Calculated properties

HSE06 ΔSCF on r²SCAN geometries predicts that a Zn atom (neighbours O at 1.88, 1.93, 2.04 and 2.09 Å; nearest metal Ga at 2.93 Å; 2.67 Å from the defect) at an O vacancy (charge +2; the missing O was bonded to 2 Ga and 1 Zn; nearest metals Ga at 2.0 Å, Ga at 2.3 Å, Ga at 2.6 Å, Zn at 2.7 Å and In at 3.4 Å) in amorphous phase of In-Ga-Zn-O with 1:4:1 cation stoichiometry (remark: not checked against measurements; a learned potential made the glass; includes a lasting rearrangement of the glass; without the cell's charged background, about 0.2 eV higher per unit of positive charge) has a Zn 2p core-level binding energy shift relative to the Zn average in the defect-free film of 0.22 eV.

DD-PBE0 on HSE06 geometries predicts that the Mg-Zn pair (Mg_Al–Zn_Al) in α-aluminum(III) oxide in R-3c (charge +1, spin 3/2, about C1 symmetry, nucleus: O with 3 Al at 1.87 to 2.06 Å and 1 Mg at 2.33 Å, with the most spin) has a ¹⁷O Fermi contact term of -18.8 MHz, a uniaxial hyperfine constant b of the oxygen-17 nucleus (A∥ = a + 2b) of -40.0 MHz, an e²qQ/h for ¹⁷O of -13.4 MHz and an integrated spin magnetization in the atom's Voronoi volume of 0.774 electrons.

B3LYP-D4/C-PCM predicts that the second intermediate in the aqueous cleavage of the Si-O bond of Si(OH)3-OGe(OH)3 (a cluster model of SiGe's oxide) by HF2⁻ with NH4⁺ (3 further explicit waters, etchant at 1 mol/L, its parts already together, associative path; at this point: adduct) has a Si–O distance to the leaving group of 1.912 angstrom, a new Si–F bond length of 1.689 angstrom and an angle θ between the newly formed bond and the bond to the leaving group (LG) of 178 degrees.

RPBE predicts that diffusion of the interstitial F along the Σ5 (210)[001] symmetric tilt grain boundary in fluorite NiSi2 (remark: not checked against measurements; some host atoms leave their sites in the lowest form) has an E_segr vs the same defect in bulk NiSi₂ (<0 = bound) of -1.95 eV.

HSE06 gives interstitial O near the interface of amorphous Al2O3 on amorphous SiO2 (5.5 Å into the amorphous SiO2 from interface 1, bonded to 2 Si at charge +1, bonded to 2 Si at charge -2) (remark: one site in one model; a metastable level; includes a wider rearrangement of the stack; the defect moves or rebonds away from this site; not converged with the cell's size; its depth differs with its charge; this method missed its lab check) a 0/-1 CTL referenced to the VBM of amorphous Al₂O₃ of 2.46 eV, a trap depth below the conduction band of amorphous Al₂O₃, 0/-1 transition of 2.98 eV, a 0/-1 CTL referenced to the VBM of amorphous SiO₂ of 2.98 eV, a trap depth below the conduction band of amorphous SiO₂, 0/-1 transition of 4.50 eV, a -1/-2 CTL referenced to the VBM of amorphous Al₂O₃ of 0.90 eV and a trap depth below the conduction band of amorphous Al₂O₃, -1/-2 transition of 4.54 eV.

HSE06 on r²SCAN geometries gives a Ga atom (bonded to 4 O; 2.39 Å from the defect) at an O vacancy holding two H (charge +2; as one H on metal and a hydroxyl; the missing O was bonded to 2 In, 1 Ga and 1 Zn; nearest metals Zn at 1.8 Å, Ga at 1.9 Å, In at 2.8 Å, In at 2.8 Å and In at 3.2 Å) in amorphous In-Ga-Zn oxide (In:Ga:Zn = 3:2:1) (remark: such values missed their lab check; a learned potential made the glass) a ⁷¹Ga C_Q of -8.3 MHz.

LAK on r²SCAN geometries gives an In atom (neighbours O at 2.06, 2.10, 2.12, 2.18 and 2.23 Å; nearest metal Zn at 3.11 Å; 2.41 Å from the defect) at an O vacancy holding one H (charge 0; as H on metal; the missing O was bonded to 1 In and 3 Zn; nearest metals Zn at 2.0 Å, Zn at 2.3 Å, Zn at 2.3 Å, In at 2.4 Å and Zn at 2.7 Å) in In-Zn-O in the amorphous phase (In:Zn at. ratio 1:2) (remark: not checked against measurements; a learned potential made the glass; it may ionize in a larger cell; the isotropic part lacks core polarization; this form is never the stable one in HSE06) an isotropic ¹¹⁵In HFCC of -5.9 MHz, a ¹¹⁵In A-tensor principal value (smallest by absolute value) of 1.6 MHz, a principal ¹¹⁵In hyperfine coupling constant of intermediate magnitude of -8.6 MHz and a principal value of A(¹¹⁵In) with the largest magnitude of -10.8 MHz.

HSE06 gives the Mg-N pair (Mg_C–N_C) in carbon in Fd-3m (charge +1, spin 1, about C3v symmetry, nucleus: C with 4 C at 1.48 to 1.55 Å, 1.48 Å from the atom with the most spin, mean of 3 alike) a ¹³C hyperfine A-tensor eigenvalue closest to zero of -5.85 MHz, a principal ¹³C hyperfine coupling constant of intermediate magnitude of -8.62 MHz, a principal ¹³C hyperfine coupling constant of largest magnitude of -9.10 MHz and a core-polarization contribution to the ¹³C isotropic hyperfine coupling constant of 0.22 MHz.

r²SCAN+rVV10 predicts that Ga₂SSe₂ quintuple layer of α-In₂Se₃ type (Se-Ga-Se-Ga-S from the top) (the polar form is the one with its fourfold metal below, in a form with sixfold metals and the middle anion centred (AbCaB), on its own relaxed lattice) (remark: not checked against measurements) has a total energy referenced to the polar state of 363.27 meV per 5-atom cell.

HSE06 ΔSCF on r²SCAN geometries predicts that the C-Mg pair (C_B–Mg_B) in h-boron nitride (at the measured lattice, charge 0, atom: Mg with 4 N at 1.88 to 2.20 Å, part of the defect) (remark: such values missed their lab check, which had only other elements; the frozen core may make Mg's shifts 10 to 20% too large) has a Mg 2p binding energy minus that of magnesium substituting for boron in charge state -1 of 1.35 eV.

rev-vdW-DF2 predicts that the reaction Al(CH3)* → Al* + CH3* on Al-terminated Al3Ti(110) precovered with 10.7 C per nm² (1.4 nm² cell) (remark: this method missed its lab check on clean surfaces' barriers; the layer has a lower arrangement that the search missed; the saddle has no imaginary mode on a rigid slab; the surface itself rearranges; may include a further rebuilding of the surface) has a change in apparent activation energy relative to the clean surface, both measured from the gas phase of -1.45 eV.

optB88-vdW//rev-vdW-DF2 gives the Mo(PF₃)_ads → Mo_ads + PF₃_ads step on the Si-terminated Mo₅Si₃(110) surface (remark: the same calculation in rev-vdW-DF2 missed its lab check; a ligand is bound by another atom than usual) an activation energy from the adsorbed reactant of 1.13 eV.